DFT results

compound & symmetry & theory & remark & result \\
\hline
Bi2GaMgPd8Mn4 & C2/m & PBEsol & - & formation energy -0.26 eV/atom \\
Rh3CoP4S4 & R3 & r2SCAN & - & hole mass (harmonic mean over directions) 0.475 m_e \\
MgPb5Se2Te4 & P3m1 & PET-OMat-S (machine-learned potential) & without LO-TO splitting & highest zone-center phonon 180 cm-1 \\
Zr2TaNi4Si4 & Imm2 & PBEsol & - & density of states within about 0.4 eV of the Fermi level 0.486 states/eV per atom \\